{"compound": "monoclinic ordered GeS0.5Te0.5", "space_group": "Cm, #8", "method": "PBEsol", "minimum distance between any two atoms [Å]": 2.500}
{"compound": "cubic zirconium monogermanide (ZrGe)", "space_group": "Fm-3m, #225", "system": "(001) surface, d_slab = 21.6 Å", "method": "r2SCAN", "average DOS within approximately ±0.2 eV of the Fermi level [states/eV per atom]": 0.177}
{"compound": "Si", "space_group": "C2/m", "system": "(110) surface, 13.9 Å film, hydrogen-capped", "experimental value": "bulk Si (phase not stated): band gap 1.1 eV (indirect, bulk)", "method": "HSE06@PBE", "computed VBM–CBM gap [eV]": 1.63}
{"compound": "wurtzite zinc sulfide", "system": "neutral interstitial hydrogen, Zn-rich chemical potentials, 36 atoms per supercell, biaxial ε_∥ = -0.5% in (0001)", "method": "RPBE", "remark": "doubtful: it includes the strain energy of another functional's geometry", "E_f [eV]": 2.69}
{"compound": "CuAu-type NaBi", "method": "r2SCAN", "average DOS within approximately ±0.4 eV of the Fermi level [states/eV per atom]": 0.342}
{"compound": "ordered TiSi0.5Ge0.5", "system": "(010)-oriented slab, thickness: approx. 7 Å, indexing: ordered cell, substitution: Pd for outermost Ge", "method": "PBEsol", "avg. NN distance r_NN [Å]": 2.535, "geometric thickness (center to center of the outermost atoms) [Å]": 6.067, "substituent–host nearest-neighbor distance in the film [Å]": 2.493}
{"compound": "hexagonal LaYCl6", "space_group": "P-6, #174", "method": "PBEsol", "remark": "doubtful", "hole effective mass m_h* harmonically averaged over directions [m0]": 1.786}
{"compound": "W2Mo3S3Se7", "space_group": "Cm", "system": "sheet, 1 layer", "method": "PET-OMAD-S+D3(BJ) (machine-learned potential)", "cleavage energy [J/m²]": 0.87}
{"compound": "orthorhombic WGeSi (010) surface", "space_group": "Cmcm, #63", "system": "d_slab = 8.1 Å", "method": "MACE-MPA-0 (machine-learned potential)", "surface energy per unit area [J/m²]": 1.72}
{"compound": "Pb5S3Se2", "space_group": "Imm2", "system": "(100) surface, 8.6 Å film", "method": "PBE", "ionization energy [eV]": 4.66}
{"compound": "CsK3Cl4", "space_group": "R-3m", "system": "(11-20) surface, 6.9 Å film", "method": "PBE", "computed minimum direct band gap [eV]": 4.001}
{"compound": "trigonal HfSnS2Se2", "space_group": "P3m1, #156", "system": "neutral sulfur vacancy (next to 3 Hf), 24-atom simulation cell, with respect to the elemental phases", "method": "r2SCAN", "remark": "doubtful: it includes the strain energy of another functional's geometry", "E_f [eV]": 4.41}
{"compound": "rock-salt aluminum nitride (110) surface", "system": "d_slab = 5.7 Å", "experimental value": "AlN (P63mc): ionisation energy 9.5 eV (air-exposed epitaxial film, unchanged after sputter and anneal, synchrotron ARUPS)", "method": "PBE+D3(BJ)", "ionization energy [eV]": 4.60}
{"compound": "trigonal NbTaC (11-20) surface", "space_group": "P3m1, #156", "system": "d_slab = 4.7 Å", "method": "LDA", "work function φ [eV]": 3.80}
{"compound": "orthorhombic ordered Ge0.75Si0.25", "space_group": "Pmm2, #25", "system": "aluminum atom occupying a germanium lattice site (site 3 of 3), biaxial ε_∥ = -3% in (100) ({110} in cubic indices), 1/48 substitution", "method": "PBEsol", "lattice parameter a [Å]": 3.858, "unit-cell edge length b [Å]": 4.031, "unit cell dimension c [Å]": 5.441, "average distance from the dopant site to its 4 nearest neighbors [Å]": 2.404, "volume change per atom [%]": -0.110}
{"compound": "orthorhombic NaH2N", "system": "neutral hydrogen vacancy, 32-site supercell", "method": "r2SCAN", "mean outward NN displacement Δr around the defect [Å]": 0.035, "largest host-atom relaxation distance [Å]": 0.829}